divanadium nitride [#162], dissolved Na, element-rich limits at μ$_{i}$ = μ$_{i}$(pure element) or where a vacancy formation energy reaches zero, other compounds neglected | optB86b-vdW on r2SCAN geometries (remark: the same calculation in r2SCAN missed its lab check) | activation energy for V-vacancy-mediated diffusion at equilibrium under V-rich conditions, referenced to the most stable site 5.18 eV | equilibrium activation energy Q for diffusion via V vacancies in the N-rich limit, measured from its lowest-energy site 3.53 eV
vanadium mononitride [#187], dissolved Mn, element-rich limits at μ$_{i}$ = μ$_{i}$(pure element) or where a vacancy formation energy reaches zero, other compounds neglected | PBEsol on r2SCAN geometries (remark: the same calculation in r2SCAN missed its lab check) | activation energy for V-vacancy-mediated diffusion at equilibrium under V-rich conditions, referenced to the most stable site 7.34 eV | equilibrium activation energy Q for diffusion via V vacancies in the N-rich limit, measured from its lowest-energy site 4.58 eV